According to RPBE, the Σ13 (320)[001] symmetric tilt grain boundary in fcc Cu (stretched perpendicular to the GB plane at 0 K, in-plane lattice parameters fixed, bicrystal of 50 sites, 3.6 Å minimum width, GBs 13 Å apart, energy cutoff of 450 eV, strain measured from the undoped bicrystal length, tension taken as positive) has a normal traction at 0% strain of -1.0 GPa, a normal traction at 3% strain of 3.3 GPa, a normal traction at 6% strain of 6.8 GPa, a normal traction at 9% strain of 9.6 GPa, a normal traction at 12% strain of 11.8 GPa and a normal traction at 13.5% strain of 12.7 GPa.
At the RPBE level, Zr substituting for Al at the Σ5 (210)[001] symmetric tilt grain boundary in CsCl-type NiAl (one Zr atom per 0.37 nm² of boundary, pulled along its normal at 0 K with the lateral lattice held, 88-site bicrystal 5.7 Å across at its narrowest with boundaries 14 Å apart, strain counted from the clean bicrystal's length, tension positive) (remark: not fully relaxed) shows a normal traction at 15% strain of 10.3 GPa.
According to PBEsol, a Σ7 (321)[-111] symmetric tilt boundary in fcc Al doped substitutionally with Ga (GB doped with 1 Ga per 0.30 nm², tension along z (GB normal) at 0 K, εxx = εyy = 0, 52-site bicrystal, min. width 4.9 Å, inter-GB distance 14 Å, εzz referred to the undoped bicrystal length, σzz > 0 for tension) has a normal traction at 0% strain of 0.5 GPa, a normal traction at 3% strain of 3.5 GPa, a normal traction at 6% strain of 5.4 GPa, a normal traction at 9% strain of 6.9 GPa and a normal traction at 12% strain of 8.2 GPa.
At the RPBE level, a perfect crystal of fluorite NiSi2 (uniaxial tensile strain perpendicular to (111) at 0 K, no Poisson contraction or shear, minimal cell precluding slip, positive in tension) shows a normal traction at 18% strain of 19.1 GPa, a normal traction at 21% strain of 20.4 GPa, a normal traction at 24% strain of 21.6 GPa, a normal traction at 27% strain of 22.6 GPa, a normal traction at 30% strain of 23.2 GPa and a normal traction at 33% strain of 23.9 GPa.